Simulation summary

Within rev-vdW-DF2, dissociation of adsorbed CH₂C into CHC* and H* on Si-terminated TaSi₂(101̄2) (remark: the surface itself rearranges) is found to have a breaking C-H bond distance at the TS of 1.58 Å, an absolute value of the transition-state imaginary frequency, frozen slab of 974 cm-1, a q_Bader(ads) at the TS of -1.48 e and a ZPE correction to Ea,fwd of -0.19 eV.
the reaction CCHCHCHCHO* + O* → CCHCHCHCO* + OH* on Rh(211) was studied in rev-vdW-DF2, where its breaking C-H bond distance at the TS equals 1.41 Å, its r(H···O) of the newly forming bond in the transition structure equals 1.19 Å, its absolute value of the transition-state imaginary frequency, frozen slab equals 1411 cm-1, its q_Bader(ads) at the TS equals -1.29 e and its ZPE correction to Ea,fwd equals -0.17 eV.
the reaction CH₂CHCH₂* + O* → CH₂CCH₂* + OH* on the Mo(321) surface was studied in rev-vdW-DF2, where its breaking C-H bond distance at the TS equals 1.55 Å, its r(H···O) of the newly forming bond in the transition structure equals 1.24 Å, its absolute value of the transition-state imaginary frequency, frozen slab equals 1557 cm-1, its q_Bader(ads) at the TS equals -1.82 e and its ZPE correction to Ea,fwd equals -0.19 eV.
Within rev-vdW-DF2, CH₂OH_ad → CHOH_ad + H_ad on Al-terminated γ-TiAl (110) is found to have a breaking C-H bond distance at the TS of 1.54 Å, an absolute value of the transition-state imaginary frequency, frozen slab of 1141 cm-1, a q_Bader(ads) at the TS of -1.63 e and a ZPE correction to Ea,fwd of -0.19 eV.
the reaction Co(acac)* → Co(CH3C(O)CHC(CH2)O)* + H* on Co(0001) (acac: acetylacetonate) was studied in rev-vdW-DF2, where its breaking C-H bond distance at the TS equals 1.44 Å, its absolute value of the transition-state imaginary frequency, frozen slab equals 792 cm-1, its q_Bader(ads) at the TS equals -0.47 e and its ZPE correction to Ea,fwd equals -0.09 eV.
Within rev-vdW-DF2, H atom transfer from adsorbed CH₂NH to the Si-terminated (112) surface of tetragonal MoSi₂, leaving CHNH* is found to have a breaking C-H bond distance at the TS of 1.63 Å, an absolute value of the transition-state imaginary frequency, frozen slab of 849 cm-1, a q_Bader(ads) at the TS of -1.36 e and a ZPE correction to Ea,fwd of -0.16 eV.
Within rev-vdW-DF2, the reaction CH2CHCC* → CHCHCC* + H* on Ru(10-15) is found to have a breaking C-H bond distance at the TS of 1.57 Å, an absolute value of the transition-state imaginary frequency, frozen slab of 941 cm-1, a q_Bader(ads) at the TS of -1.00 e and a ZPE correction to Ea,fwd of -0.18 eV.
the surface reaction C₂H₆_ads → C₂H₅_ads + H_ads on TiN(100), N/Ti termination was studied in rev-vdW-DF2, where its breaking C-H bond distance at the TS equals 1.61 Å, its absolute value of the transition-state imaginary frequency, frozen slab equals 594 cm-1, its q_Bader(ads) at the TS equals -0.14 e and its ZPE correction to Ea,fwd equals -0.13 eV.